We ran LAK on r²SCAN geometries on an O atom (bonded to 3 In and 1 Zn; 2.90 Å from the defect) at interstitial H (charge +1; as a hydroxyl; nearest metals In at 2.5 Å, In at 2.7 Å, In at 2.7 Å, Zn at 2.8 Å and Zn at 3.0 Å) in amorphous oxide with a metal composition of In:Ga:Zn = 5:1:6 (remark: such values missed their lab check; a learned potential made the glass) and found that its ¹⁷O quadrupole coupling C_Q (eQV_zz/h) is 2.96 MHz.
When the gas-phase reaction Ru(chd)(CO)2 + Si(NH2)(OSiH3)3 → RuH(NHSi(OSiH3)3)(chd)(CO)2 (second reactant: a molecular model of an amino group on oxide; surface modeled: silicon oxynitride; chd: 1,3-cyclohexadiene) is calculated with r²SCAN-D4//ωB97X-D3(BJ) (remark: not checked against measurements; the pair has a much lower bound form, so the molecule may stay on the site instead; a species has a lower, rearranged form; the path may end in a higher isomer of the product), the enthalpy of reaction at 298 K is -5.2 kJ mol⁻¹.
We ran optB88-vdW//r²SCAN+rVV10 on the reaction C7H5O* + H2 → benzaldehyde + H* at a full inhibitor layer of benzaldehyde (bound by benzaldehyde → C7H5O* + ½ H2; 2.0 per nm²) on Mo(110) (clean surface) (1.54 nm² supercell) (remark: r2SCAN+rVV10 missed its lab check on layers' densities and losses) and found that its final-state energy with products adsorbed, relative to reactants at infinite separation is -0.88 eV, its reaction energy between isolated reactants and isolated products is 2.51 eV and its desorption energy E_des of the gas-phase product is 3.39 eV.
We ran rev-vdW-DF2//r²SCAN+rVV10 on B2H6 adsorbed on α-cristobalite SiO2(101) with 4.9 single silanols per nm² (coverage 0.61 per nm², intact) (remark: the same calculation in r2SCAN+rVV10 missed its lab check) and found that its E_ads (negative for stable adsorption) is -0.26 eV.
We ran rev-vdW-DF2 on the band of the C-H stretch of CH3 bonded to N (one mode per cell) at the reacting site after the step Hf(NEtMe)4 → Hf(NEtMe)3* + NEtMe* on adsorbate-free Si(100) with tilted dimers in a p(2×2) arrangement (cell area 1.2 nm²) (remark: the product may have lower forms) and found that its mean bond length ⟨r⟩ of the stretching bonds is 1.108 Å.
We ran ωB97M-V//ωB97X-D3(BJ) on the gas-phase dissociation PCl2(NHMe)⁻ (in loosely held pieces) → PCl2 + NHMe⁻ (remark: not checked against measurements) and found that its dissociation energy D_0 is 3.94 eV.
When tetragonal (P42/nmc) HfO2 with Gd on 6.25% of the cation sites, Si on 3.12% of the cation sites and compensating vacancies on 1.56% of the O sites (stress-free, one quasi-random Hf29Gd2SiO63 cell) is calculated with HSE06 on r²SCAN+rVV10 geometries (remark: not checked against measurements; the tetragonal cell is distorted, and is tetragonal only on average; 4f levels left out), the calculated bandgap energy (counting any defect levels) is 6.00 eV.
When the gas-phase reaction Ge(NMe2)(OH)3 → Ge(NMe2)(OH)2 + OH is calculated with PBE0-D3(BJ) (remark: not checked against measurements), the BDE_298 is 411.3 kJ mol⁻¹ and the ΔrS(298 K, 1 bar) is 158 J/(mol K).
We ran LC-ωPBE-D3(BJ)/SMD//B3LYP-D4 on hydrolytic Si–N scission mediated by aqueous HF in a Si(NH2)3-NH2 cluster representing silicon nitride (with 3 extra explicit water molecules and 1 M etchant, via an associative route) (remark: this method missed its lab check; ωB97M-V's Si-N barriers are far below those from measured etch rates) and found that its Δ‡G at 25 °C (greatest increase from the reactants or any preceding local minimum, counting those off the path) is 59.4 kJ mol⁻¹ and its base-10 logarithm of the per-bond Eyring rate in s⁻¹ at 25 °C and an etchant concentration of 1 mol L⁻¹ is 2.4.
We ran DFT-LDA on ZrO2:Sr (Pca2₁, 3.12% cation-site substitution, 1.56% of O sites vacant for charge balance) (Zr31SrO63 SQS (one configuration), (001) film strained biaxially by -1%, collective polarization reversal, o-t-o path) (remark: not checked against measurements) and found that its energy barrier for polarization reversal is 31.1 meV per formula unit, its energy of the polarization-reversed state with respect to the starting state, for a fixed dopant arrangement is 26.2 meV per formula unit and its ½ΔP on switching, c-axis component is 50.8 μC/cm2.
We ran r2SCAN meta-GGA on an In atom (with a share of the trapped electrons; neighbours O at 2.19, 2.20, 2.23 and 2.25 Å; nearest metal In at 2.89 Å; 4.91 Å from the defect) at interstitial H (charge -1; as a hydroxyl; nearest metals Ga at 2.4 Å, Ga at 2.7 Å, In at 2.7 Å, Ga at 2.8 Å and Ga at 3.1 Å) in amorphous oxide with a metal composition of In:Ga:Zn = 2:1:1 (remark: a learned potential made the glass; the structure isn't a minimum in HSE06; it may ionize in a larger cell; metals trap two of the electrons, and in HSE06 such forms are almost never as stable as charge +1) and found that its change in s-orbital occupation in the atomic sphere relative to the same atom in the defect-free structure is 0.09.
When the Langmuir–Hinshelwood step Al(N(CH3)2)3* + RuCl2(CO)3* → Al(N(CH3)2)3Cl* + RuCl(CO)3* on the Al-terminated RuAl(100) slab is calculated with optB88-vdW//rev-vdW-DF2 (remark: the same calculation in rev-vdW-DF2 missed its lab check; close to its periodic image, so may depend on the cell's size; further bonds break past the saddle), the transition-state energy relative to the separately adsorbed reactants is 0.99 eV.
When SiCl2N(CH3)2 adsorbed on Si-terminated TaSi2(10-12) is calculated with r²SCAN+rVV10//rev-vdW-DF2 (remark: the same calculation in rev-vdW-DF2 missed its lab check), the formation energy relative to CH4(g), NH3(g), SiH4(g), HCl(g) and H2(g) is -1.83 eV.
When a surface N atom (bonded to 2 Si, and to Al of the adsorbate; 1.4 Å below the adsorbate-free surface's top heavy atom) beside the adsorbed product of the step N-AlEt2* + NH3 → N-AlEt(NH2)* + C2H6 (earlier: AlEt3 monomer binds at N-H and loses Et as C2H6) on NH2/NH-terminated β-Si3N4(0001) with 6.0 NH2 nm⁻² and 6.0 NH nm⁻² (coverage 0.67 × 10¹⁴ cm⁻²) is calculated with r²SCAN ΔSCF on r²SCAN+rVV10 geometries (remark: its lab check passed, but had no case like this; the product may have lower forms), the N 1s core-level binding energy (CLBE, from the surface's pre-adsorption vacuum level, aligned to one measured peak) is 399.93 eV, the N 1s binding energy shift relative to the substrate peak is -0.49 eV, the ΔBE_initial(N 1s) vs. substrate peak is -0.55 eV and the core-hole screening contribution to the N 1s BE shift relative to the substrate signal is 0.06 eV.
We ran r2SCAN meta-GGA on an O atom (bonded to 1 In and 3 Zn; 3.54 Å from the defect) at interstitial H (charge +1; as a hydroxyl; nearest metals In at 2.6 Å, In at 2.7 Å, Zn at 2.8 Å, Zn at 3.0 Å and In at 3.1 Å) in amorphous InGaZnO4 with a low mass density of 5.53 g cm⁻³ (remark: not checked against measurements; a learned potential made the glass; without the cell's charged background, about 0.2 eV higher per unit of positive charge; with the core hole its sign may differ) and found that its initial-state oxygen 1s core-electron binding energy minus its mean value in the film without defects is 0.08 eV and its initial-state O 1s core-level binding energy shift relative to the same atom in the defect-free structure is 0.05 eV.
When the reaction Si-O + NH3 → Si-NH2 + H-O of one molecule with one Si-O bond in organosilicate glass (SiCOH) with CH2 as a quarter of its bridges (modelled as Si32C16O48H32) (at one 1.62 Å bond picked as typical, with the attacked Si bonded to 4 O, and the leaving O to 2 Si at an angle of 136° to the bond) is calculated with r²SCAN on r²SCAN+rVV10 geometries (remark: barely checked against measurements; the glass is a bond-switching model; probably about 0.2 eV too low, to judge by coupled cluster on molecules), the reaction barrier measured from the free molecule and the empty glass is 2.28 eV and the Ea (from the molecule's lowest state next to the bond) is 2.22 eV.
We ran r²SCAN+rVV10 on 6-atom In cluster on a free-standing MoS2 monolayer with 1/16 of the top-layer S atoms removed (non-reacted adsorption configuration) (remark: this method missed its lab check; a larger cell may hold a lower, longer shape; the flat form isn't level) and found that its energy of the heaped or upright form less the flat-lying form is 0.05 eV.
We ran a collision-limit estimate on r²SCAN-D4//PBE0-D3(BJ) on the gas-phase reaction MoF2(OH)3 → MoF2(OH)2 + OH (remark: not checked against measurements) and found that its upper-bound log10 k(p→∞) at 200 °C, with k in s⁻¹ is -20.8, its upper-bound log10 k(p→∞) at 300 °C, with k in s⁻¹ is -13.9 and its upper-bound log10 k(p→∞) at 400 °C, with k in s⁻¹ is -9.1.
We ran r²SCAN+rVV10//rev-vdW-DF2 on CCHCHCHCCHC(ads) → CHCCHCHCHC(ads) + C(ads) on Ir(111) (remark: the same calculation in rev-vdW-DF2 missed its lab check) and found that its forward activation barrier from the adsorbed reactant is 2.00 eV.
When a Ga atom (neighbours O at 1.80, 1.87 and 1.92 Å; H at 1.58 Å; nearest metal Zn at 2.93 Å; 1.58 Å from the defect) at an O vacancy holding one H (charge 0; as H on metal; the missing O was bonded to 3 In and 1 Ga; nearest metals Ga at 2.2 Å, In at 2.4 Å, In at 2.5 Å, In at 2.6 Å and Zn at 3.1 Å) in amorphous oxide with a metal composition of In:Ga:Zn = 1:2:1 is calculated with LAK on r²SCAN geometries (remark: not checked against measurements; a learned potential made the glass; it may ionize in a larger cell; the isotropic part lacks core polarization; this form is never the stable one in HSE06), the isotropic ⁶⁹Ga hyperfine interaction A_iso is 69.5 MHz, the smallest-magnitude ⁶⁹Ga A-tensor principal value is 64.0 MHz, the ⁶⁹Ga hyperfine principal value (intermediate in magnitude) is 64.5 MHz and the largest-magnitude principal value of the ⁶⁹Ga hyperfine tensor is 79.9 MHz.
We ran r2SCAN meta-GGA on the point defect Zr_La in hexagonal La2O3 (space group P-3m1) (M_tot = 0 μ_B at q = +1, M_tot = 1 μ_B at q = 0, metastable state at q = +1) (remark: from an extrapolated curve; such values missed their lab check) and found that its lattice relaxation energy in charge state 0, starting from the relaxed structure of charge state +1 is 0.76 eV and its Huang–Rhys factor for lattice relaxation after the charge-state change +1 → 0, evaluated in charge state 0 is 23.
We ran r²SCAN+rVV10 on the reaction Al-O + NH3 → Al-NH2 + H-O of one molecule with one Al-O bond in amorphous HfAl2O5 (at one 1.8 Å bond picked for a low transition state, with the attacked Al bonded to 4 O, and the leaving O to 3 Al at angles of 120° and 131° to the bond) (remark: this method missed its lab check on reaction energies; a learned potential made the glass; other bonds change too; the search is unsure in glasses with a metal; includes a lasting rearrangement of the glass) and found that its reaction energy ΔE referenced to the isolated molecule and the bare glass, negative if favorable is -0.12 eV.
When O-substituted wurtzite GaN (anion-site fraction 6.25%) with compensating cation vacancies (cation-site fraction 2.08%) (Ga47N45O3 cell relaxed to zero stress, spatially uniform P reversal passing through the layered hexagonal configuration) is calculated with r²SCAN+rVV10, the transition-state cell volume normalized per cation site is 22.09 Å^3, the c/a ratio in the transition-state geometry is 1.415 and the calculated bandgap energy (at the transition state) is 1.97 eV.
We ran transition-state theory on rev-vdW-DF2//r²SCAN+rVV10 on RuO4 adsorbed on OH-passivated 4H-SiC(0001) (one Si–OH bond per topmost Si) (10 Pa gas pressure, 0.98 nm² cell) (remark: not checked against measurements; an electron probably moves on adsorption; on the hexagonally stacked one of this polytype's two terraces) and found that its log10(θ) at adsorption-desorption equilibrium for the intact molecule, 250 °C, reactions ignored is -9.3.
When the point defect Sb_Ge in alpha-GeSe (space group Pnma) is calculated with r²SCAN+rVV10, the Bader charge on Sb for defect charge state q = +1 is 0.98 e and the Bader charge on Sb for defect charge state q = -1 is 0.58 e.
When the aqueous oxidation of the Si-Si bond of Si(SiH3)F2-SiH3 (a cluster model of silicon) by H2O2 with HCl (3 further explicit waters, etchant at 1 mol/L, its parts already together, multistep oxidation) is calculated with ωB97M-V/SMD//B3LYP-D4 (remark: this method missed its lab check; in ωB97M-V/SMD it lies below a neighboring minimum, so is no barrier from that side), the G(TS1) − G(separated reactants) for Si–O bond formation with H transfer at 25 °C is 50.0 kJ mol⁻¹.
We ran collision-limit rate theory on ωB97M-V//ωB97X-D3(BJ) on the vapor-phase conversion of ScBr3 and AlH(CH3)2 into ScHBr2 and Al(CH3)2Br by exchange of ligands (remark: not checked against measurements; no saddle was found, and the real rate may be far lower; the pair may be trapped as a complex) and found that its log10 of an upper limit on the reaction probability per collision at 100 °C in the high-pressure limit is -5.4, its log10 of an upper limit on the reaction probability per collision at 200 °C in the high-pressure limit is -4.0, its log10 of an upper limit on the reaction probability per collision at 300 °C in the high-pressure limit is -3.1 and its log10 of an upper limit on the reaction probability per collision at 400 °C in the high-pressure limit is -2.5.
When the reaction CH3* + H* → CH4(g) (recombinative desorption) at two neighbouring rebonded atoms at a step's foot (Si-CH3 and Ge-H) on stepped Si(001)-(2×1) with rebonded SB steps, Cl-terminated except at the reaction site (4.73 nm² surface cell) is calculated with transition-state theory on HSE06-D3(BJ)//r²SCAN+rVV10 (remark: r2SCAN+rVV10 missed its lab check on barriers), the log10 k (k in s⁻¹) at 400 °C is -6.0, the log10 k (k in s⁻¹) at 600 °C is -1.6, the log10 k (k in s⁻¹) at 800 °C is 1.3 and the log10 k (k in s⁻¹) at 1000 °C is 3.2.
When [Cu(NH2OH)(OH)(H2O)3]⁺(aq) (square pyramidal, doublet, ligand bound by 1 amine N, protonated at O on N; ligand, in any protonation state: hydroxylamine) is calculated with B3LYP-D4/C-PCM with 12 explicit outer waters, the mean copper–amine nitrogen bond length is 2.035 Å, the mean copper–oxygen distance for coordinated OH⁻ is 1.959 Å, the mean copper–oxygen distance for inner-sphere water ligands is 2.129 Å, the count of donated hydrogen bonds to outer-sphere water is 6 and the number of H-bonds accepted from outer-shell waters is 5.
We ran binary-encounter-Bethe (BEB) theory on Hartree-Fock orbitals with an ωB97M-V threshold on gaseous RuH (name: ruthenium monohydride) (remark: not checked against measurements; its ionization threshold is unsure; Hartree-Fock's electronic state may differ from DFT's) and found that its ionization rate constant Kiz for Maxwellian electrons at Te = 2 eV is 4.7e-16 m³/s, its ionization rate constant Kiz for Maxwellian electrons at Te = 3 eV is 2.9e-15 m³/s, its ionization rate constant Kiz for Maxwellian electrons at Te = 5 eV is 1.5e-14 m³/s and its ionization rate constant Kiz for Maxwellian electrons at Te = 10 eV is 6e-14 m³/s.
When the point defect Ru_Zr in monoclinic ZrO2 (spin state with total moment 1 μB for defect charge -1 and 0 μB for defect charge -2) is calculated with DD-r²SCAN (remark: such values missed their lab check), the Eem^vert (e⁻ capture, initial q = -1) is 0.70 eV and the vertical photoionisation energy for electron release from charge state -2 is 2.52 eV.
When oxygen vacancy (V_O) close to the interface between amorphous SiO2 and amorphous InGaZnO4 (distance to interface 2 = 5.3 Å, in a-InGaZnO4, nearest neighbors 2 × In, 2 × Zn) is calculated with HSE06 hybrid DFT (remark: one site in one model; shallow levels aren't counted; a lower structure may be missing), the Fermi-level-independent charge state in the band gap of amorphous InGaZnO4 is 2 e.